Simulation summary

Y3LuB4 [Cm] (+1.6% biaxial strain in the (001) plane) was studied in HSE06 (remark: without LO-TO splitting), where its top zone-centre optical mode equals 865 cm^-1.
Within HISS+SOC, TaPd₂Al [P4/mmm, tetragonal] ((001) plane strained biaxially by +1%) (remark: without LO-TO splitting) is found to have a top zone-centre optical mode of 288 cm^-1.
In2Ga2Al3P7 [R3m] was studied in PBEsol (remark: without LO-TO splitting), where its top zone-centre optical mode equals 458 cm^-1.
Within PBEsol, IrRhAl₂ [Cmme, orthorhombic] (remark: without LO-TO splitting) is found to have a top zone-centre optical mode of 420 cm^-1.
Within PBEsol, Cs₂MgI₂Cl₂ [I4/mmm, tetragonal] (-0.75% uniaxial deformation along [100]) (remark: without LO-TO splitting) is found to have a top zone-centre optical mode of 221 cm^-1.
Within PBEsol, NbNi [P4/mmm, tetragonal] (remark: without LO-TO splitting) is found to have a top zone-centre optical mode of 241 cm^-1.
Within r2SCAN, TiCrSi₄C₆ [Pmm2, orthorhombic] (remark: without LO-TO splitting) is found to have a top zone-centre optical mode of 888 cm^-1.
Within GFN1-xTB (tight binding), rutile RuO₂ ((110) plane strained biaxially by +3%) (remark: without LO-TO splitting) is found to have a top zone-centre optical mode of 558 cm^-1. Experimentally, unstrained RuO2 (rutile, P42/mnm) has a highest zone-centre phonon of 715 cm⁻¹ (B2g, highest of Raman-active modes only, Raman scattering).
HfPt₂Se₅Te [P3m1, trigonal] ((0001) in-plane biaxial strain of -2.4%, no out-of-plane cell relaxation) was studied in rVV10 (remark: without LO-TO splitting), where its top zone-centre optical mode equals 218 cm^-1.
LiSr2AgO4 [P4/mmm] (+3% uniaxial strain along [001], other dimensions held) was studied in rVV10 (remark: without LO-TO splitting), where its top zone-centre optical mode equals 544 cm^-1.
Within PET-OMAD-S+D3(BJ) (machine-learned potential), MgZn₄O₅ [R3m, rhombohedral] (remark: without LO-TO splitting) is found to have a top zone-centre optical mode of 614 cm^-1.
Pd9AlIn2 [Immm] (+2.4% biaxial strain in the (001) plane) was studied in PET-MAD-S 1.6 (machine-learned potential) (remark: without LO-TO splitting), where its top zone-centre optical mode equals 228 cm^-1.